r2SCAN+rVV10 run on amorphous SiO2 after drying, with 1.4 free OH/nm² and exposed, strained Si centers, surface Si atom (bonded to 3 O, and to Br of the adsorbate; 1.1 Å below the adsorbate-free surface's top heavy atom) beside reacted HfBr4 (split into Br3Hf (on O and Si) and Br (on Si)), coverage 0.69 × 10¹⁴ cm⁻² (remark: one small patch, and a learned potential made the glass; the surface is metastable, as it has a lower form; other products may be lower) finished: Si-O bond length (min) = 1.60 Å, maximum Si–O bond length = 1.63 Å, length of the Si-Br bond to the adsorbed species = 2.20 Å